With r2SCAN+U ΔSCF, scaled to measurement, we obtain for triclinic CaSi2O5 an estimated position of the lowest-energy 4f–5d absorption of divalent europium of 2.96 eV.